According to DFT (r2SCAN), a C dangling bond with three Si back bonds near the interface of SiO2 on 4H-SiC{0001} polar faces (0.8 Å into the 4H-SiC from interface 2, the C face, (000-1), of 4H-SiC against SiO2, total charge 0, reaction: C-H + HCl → C-Cl + H2) (remark: one path at one site in one model; an end point may not be fully relaxed; the reactants have a lower arrangement; the products have a lower arrangement; not checked against measurements) has a reaction energy (negative = exothermic) of 4.49 eV.
At the DFT (r2SCAN) level, regular silicon-oxygen bond near the interface of amorphous HfO2 on amorphous SiO2 (1.3 Å into the amorphous SiO2 from interface 1, total charge 0, reaction: among the atoms of Si-O + NH3, a step that breaks Hf-O, Hf-O, Si-O, Si-N and N-H and forms Si-N and O-H) (remark: one path at one site in one model; may include a change elsewhere in the stack; not checked against measurements) shows a reaction energy (negative = exothermic) of 0.47 eV.
According to hybrid DFT (HSE06), an O vacancy in the interfacial region between an amorphous Al2O3 film and the ZnO(11-20) substrate (2.3 Å into the ZnO from interface 1, total charge +2, reaction: H in the O vacancy + H on a nearby anion → the vacancy + H2) (remark: one path at one site in one model; the end was held apart, and is no minimum; the H2 is bound to the site; not checked against measurements) has a reaction energy (negative = exothermic) of 1.22 eV.
At the LC-ωPBE level, a Ga dangling bond (back-bonds to two As and one O) near Al2O3 on In0.5Ga0.5As(001) with a cation-terminated surface (0.5 Å into the In0.5Ga0.5As from interface 1, the upper cation-terminated (001) face of In0.5Ga0.5As against Al2O3, total charge 0, reaction: among the atoms of Ga• + HCl, a step that breaks As-In, In-O, O-Al and Cl-H and forms In-O, In-Cl, Ga-H and Al-O) (remark: one path at one site in one model; the reactants have a lower arrangement; not checked against measurements) shows a reaction energy (negative = exothermic) of -0.99 eV.